crystal & space group & case & method & formation energy [eV per atom] & lab value \\
\hline
CaLaMnO4 & P4/nmm & - & r²SCAN+U+rVV10 & -3.03 & - \\
KClO4 (potassium perchlorate) & P41212 & spin-paired calculation & r²SCAN & -0.72 & KClO4 (Pnma): formation enthalpy -433.46 kJ/mol, or -0.74875 eV/atom (298 K) \\
PbC2O4 (lead oxalate) & P-1 & - & r²SCAN+rVV10 & -1.32 & formation enthalpy -1.261 eV/atom (298 K) \\
Cr(OH)2 & C2/m & - & r²SCAN & -1.31 & - \\